Simulation summary

r²SCAN+rVV10 gives a shorted capacitor of wurtzite Al0.75Y0.25N (0001) between N-ended ZrN(111) electrodes (8 cation planes thick, ordered alloy with zigzag chains of the rarer cation, rock-salt ZrN strained to fit the film, single domain, at the interface that the polarization points toward) (remark: not checked against measurements; an electrode reconstructed; an interface reacted) an interplanar distance from the film's interfacial cation layer to the nearest electrode plane of 2.01 angstrom, a buckling of the first electrode layer of 0.21 angstrom, an area-normalized Bader charge of the adjacent half-electrode of -4.73 e/nm², an average Bader charge per N atom in the film's outermost N layer of -2.27 e and a maximum vertical offset Δz of the film's N from its outermost cations (positive toward the electrode) of -0.39 angstrom.

r²SCAN+rVV10//rev-vdW-DF2 predicts that the reaction 1/2 [Cu(iPr-amd)]2(g) + 7/6 AlI3(g) → Cu(s) + 7/6 AlI(g) + CH3CH(CH3)NCHCH3(g) + 2/3 CH2CCH2(g) + HCN(g) + 7/3 HI(g) (iPr-amd: N,N'-diisopropylacetamidinate) (remark: this method missed its lab check, putting depositions too far uphill) has a ZPE-uncorrected reaction energy (electronic energies only) of 8.06 eV, a reaction free energy at 200 °C with each gas at 1 bar of 4.07 eV, a reaction free energy at 300 °C with each gas at 1 bar of 3.35 eV and a reaction free energy at 400 °C with each gas at 1 bar of 2.64 eV.